IGZO [R3m, No. 160], neutral oxygen vacancy (next to 1 Ga and 3 Zn), 28-atom supercell by PBEsol => mean outward shift of the defect site's first shell of neighbours -0.111 Å, largest shift of a host atom 0.205 Å
HfTaZrN3 [P3m1] by PBE => density of states within about 0.4 eV of the Fermi level 0.355 states/eV per atom